Computed values

rSCAN predicts that Ni2VSi [Fm-3m, #225] has a density of states N(E) averaged over approximately EF ± 0.2 eV of 0.716 states/eV per atom and an avg. Fermi velocity vF of 2.987 10⁵ m/s.